We ran r²SCAN on a free-standing 0.84 nm thick (10-10) film of MoP (P-6m2) (6 atomic layers, unlike faces with the top one P-terminated, with 9.7 O atoms/nm² adsorbed in an ordered layer on the top face) and found that its geometry-optimised interlayer separation (layers 1 and 2 from the top) is 0.938 Å, its geometry-optimised interlayer separation (layers 2 and 3 from the top) is 1.857 Å and its geometry-optimised interlayer separation (layers 3 and 4 from the top) is 0.962 Å. We ran GGA-PBEsol on an unsupported (10-10) film with a thickness of 1.7 nm, made of cobalt (P63/mmc) (16 atomic layers, Co termination top and bottom, bulk-truncated d_12 = 0.71 Å) and found that its geometry-optimised interlayer separation (layers 1 and 2 from the top) is 0.617 Å, its geometry-optimised interlayer separation (layers 2 and 3 from the top) is 1.433 Å and its geometry-optimised interlayer separation (layers 3 and 4 from the top) is 0.698 Å. When an unsupported (111) film with a thickness of 0.65 nm, made of ScAl2 (Fd-3m) (5-atomic-layer slab, Al-terminated on both sides, unrelaxed spacing of 1.64 Å to the subsurface Sc layer) is calculated with r²SCAN, the geometry-optimised interlayer separation (layers 1 and 2 from the top) is 1.432 Å, the geometry-optimised interlayer separation (layers 2 and 3 from the top) is 0.726 Å and the geometry-optimised interlayer separation (layers 3 and 4 from the top) is 0.726 Å. When an unsupported (111) film with a thickness of 0.71 nm, made of gold (Fm-3m) (3-atomic-layer slab, ordered Cl adsorption on the top side at a coverage of 6.8 × 10¹⁴ atoms/cm²) is calculated with r²SCAN, the geometry-optimised interlayer separation (layers 1 and 2 from the top) is 2.351 Å and the geometry-optimised interlayer separation (layers 2 and 3 from the top) is 2.408 Å. When an unsupported (111) film with a thickness of 1.04 nm, made of purple plague (Fm-3m) (9-atomic-layer slab, Al-terminated on both sides, unrelaxed spacing of 0.87 Å to the subsurface Au layer) is calculated with r²SCAN, the geometry-optimised interlayer separation (layers 1 and 2 from the top) is 0.661 Å, the geometry-optimised interlayer separation (layers 2 and 3 from the top) is 0.799 Å and the geometry-optimised interlayer separation (layers 3 and 4 from the top) is 1.794 Å.